compound, case, method, remark, result
AlF3(a) → AlF2(a) + F(a) on the Mo(321) facet, -, harmonic transition-state theory on RPBE//rev-vdW-DF2, -, "base-10 logarithm of the forward reaction rate constant in s⁻¹ at 200 °C 10.4; base-10 logarithm of the forward reaction rate constant in s⁻¹ at 300 °C 10.9; base-10 logarithm of the forward reaction rate constant in s⁻¹ at 400 °C 11.2; log10 of the site-normalized backward rate constant in s⁻¹ at unit coverages, 300 °C 8.3; log₁₀ of the surface reaction probability per collision from the gas phase at 300 °C 0.0"
(2×2)-O/Ru(0001) with 1/4 ML of O at hcp sites, "reaction TiCl4 → TiCl3* + Cl* (dissociative adsorption), surface supercell of 1.01 nm²", transition-state theory on RPBE//r²SCAN+rVV10, r2SCAN+rVV10 missed its lab check on barriers; the saddle may be that of another motion, common logarithm of the rate constant in s⁻¹ for the adsorbed reactant to cross the barrier at 100 °C 8.5; common logarithm of the rate constant in s⁻¹ for the adsorbed reactant to cross the barrier at 200 °C 9.3; common logarithm of the rate constant in s⁻¹ for the adsorbed reactant to cross the barrier at 300 °C 9.9; common logarithm of the rate constant in s⁻¹ for the adsorbed reactant to cross the barrier at 400 °C 10.3
diffusion of the Co vacancy along the Σ5 (310)[001] symmetric tilt grain boundary in fluorite CoSi2, -, r2SCAN, not checked against measurements, "ΔE_seg (reference: same defect in bulk CoSi2, negative = segregation favored) -1.35 eV"
Ta(NH2)Cl2* decomposition to TaCl2* and NH2* over the N-terminated (10-11) facet of epsilon-TaN, -, RPBE//rev-vdW-DF2, -, activation energy (E_a) relative to the adsorbed reactant state 0.68 eV